Calculated properties

| compound | space group | method | nearest neighbours (Pd–In) [Å] | nearest neighbours (La–Pd) [Å] | nearest neighbours (Sr–Pd) [Å] |
|---|---|---|---|---|---|
| SrLaPd4In2 | P-6m2 | r2SCAN | 2.73 | 2.96 | 3.22 |